Simulation summary

cubic zirconium(IV) nitride
functional: r2SCAN
calculated density: 7.04 g/cm^3
energy above the convex hull of competing phases: 61 meV/atom
atomization energy per atom: 6.91 eV per atom
expt.: density = 7.15 g/cm³ (cubic (c-Zr3N4))

GaAs3 in Pm, spin polarisation off
functional: r²SCAN+rVV10
calculated density: 5.14 g/cm^3
atomization energy per atom: 3.13 eV per atom
D(E_F): 0.07 per eV per atom

Ti5O9 in C2/m
functional: r2SCAN
calculated density: 4.17 g/cm^3
atomization energy per atom: 6.73 eV per atom
D(E_F): 0.388 per eV per atom
expt.: Ti5O9 (triclinic, P-1): density = 4.31 g/cm³ (X-ray density), cohesive energy = 6.5731 eV per atom (0 K)

SrCa2 in Fd-3m
functional: r2SCAN
calculated density: 1.88 g/cm^3
energy above the convex hull of competing phases: 40 meV/atom
atomization energy per atom: 1.95 eV per atom
D(E_F): 1.17 per eV per atom

RbBiO2 in C2/c
functional: r2SCAN
calculated density: 6.34 g/cm^3
energy above the convex hull of competing phases: -27 meV/atom
atomization energy per atom: 3.64 eV per atom

SrYbZn2O4 in P21/c
functional: r2SCAN
calculated density: 7.41 g/cm^3
energy above the convex hull of competing phases: 124 meV/atom
atomization energy per atom: 4.60 eV per atom

Cu2MoO4 in C2/c
functional: r2SCAN
calculated density: 4.12 g/cm^3
energy above the convex hull of competing phases: 93 meV/atom
atomization energy per atom: 4.86 eV per atom

strontium cyanamide in Pnnm
functional: r²SCAN+rVV10
calculated density: 3.19 g/cm^3
energy above the convex hull of competing phases: -394 meV/atom
atomization energy per atom: 5.82 eV per atom

Cu3HfTa3O11 in C2/c
functional: r2SCAN
calculated density: 8.43 g/cm^3
energy above the convex hull of competing phases: 40 meV/atom
atomization energy per atom: 6.59 eV per atom

La3Mg2TaO9 in P21/c
functional: r2SCAN
calculated density: 6.89 g/cm^3
energy above the convex hull of competing phases: -1 meV/atom
atomization energy per atom: 6.72 eV per atom

Ca2AgNi2(AsO4)3 in P21/c
functional: r²SCAN+U
calculated density: 4.84 g/cm^3
energy above the convex hull of competing phases: -8 meV/atom

Cu3Be2Zn in P4/mmm
functional: r2SCAN
calculated density: 7.21 g/cm^3
atomization energy per atom: 3.57 eV per atom
D(E_F): 0.235 per eV per atom